{"compound": "NaMgSCl7", "space_group": "R3", "method": "r2SCAN", "ρ [g/cm^3]": 1.62, "energy relative to the most stable decomposition products [meV/atom]": 85, "cohesive energy Ec [eV per atom]": 2.60}
{"compound": "Ni₂O₄Rb", "space_group": "R3̄m, #166", "method": "r²SCAN+U", "ρ [g/cm^3]": 4.80, "energy relative to the most stable decomposition products [meV/atom]": 43}
{"compound": "FeGeHO₄", "space_group": "P2₁, #4", "method": "r²SCAN+U", "ρ [g/cm^3]": 5.25}
{"compound": "Au2O3", "space_group": "Fdd2", "method": "r²SCAN+rVV10", "ρ [g/cm^3]": 11.32, "energy relative to the most stable decomposition products [meV/atom]": -64, "cohesive energy Ec [eV per atom]": 3.41, "lab value": "density = 11.33 g/cm³"}